First-principles data

crystal & space group & system & method & remark & result \\
\hline
Mo2As3P & Cm & - & DFT-r2SCAN & - & bulk modulus B0 160 GPa \\
YMnB & P4/nmm & - & r2SCAN+rVV10 & - & net magnetization 0.7 Bohr magnetons per atom \\
Hf2Te & C2/m & - & DFT-PBEsol & - & volumetric mass density 11.58 g/cc; energy relative to competing phases -6 meV per atom; N(EF) 0.74 per eV per atom \\
KNbO3 & Amm2 & (100) surface & DFT-r2SCAN & - & surface formation energy 0.9 J m-2 \\
α-WSi2(001) surface & - & - & the study of adsorption in HSE06+D4 (starting from r2SCAN's structures) & - & oxygen adsorption energy E_ads at the HSE06-D4 level -0.383 eV \\
HfSeS & P3m1 & - & optB86b-vdW & - & formation enthalpy -1.5 eV/atom \\
Hf4CN4 & I4/m & no spin & DFT-r2SCAN & - & volumetric mass density 10.20 g/cc; E_coh 7.41 eV/atom \\
Co6Ge2Si(100) surface & Amm2 & - & DFT-r2SCAN & - & surface formation energy 1.7 J m-2 \\
ZrRhP & Pnma & - & r2SCAN+rVV10 & - & formation enthalpy -1.4 eV/atom \\
Sc11W12MoO48 & P2/m & - & r2SCANh & the magnetic order is undecided & net magnetization 0.2 Bohr magnetons per atom \\
CaGa4O7 & C2/c & - & r2SCAN+rVV10 & - & calculated energy band gap 3.3 eV \\
Sb(BF4)F4 & P21/c & - & DFT-r2SCAN & - & volumetric mass density 3.17 g/cc; energy relative to competing phases 26 meV per atom; E_coh 4.19 eV/atom \\
NbCuSi(101) surface & Pnma & - & DFT-r2SCAN & - & surface formation energy 2.3 J m-2 \\
Sc2AgAl & P4/mmm & - & DFT-r2SCAN & - & rigidity modulus 40 GPa; elastic modulus 105 GPa \\
Na2TiO3 & C2/c & (13-3) surface & DFT-r2SCAN & - & surface formation energy 0.6 J m-2 \\
LaBiO3 & R3c & interstitial Fe & the study of a defect (r2SCAN, against HSE06's band edges) & - & mid-gap defect formation energy in the most favourable chemical-potential limit 2.92 eV; ΔEf of the interstitial (EF at mid-gap, μ of the pure element) 1.66 eV \\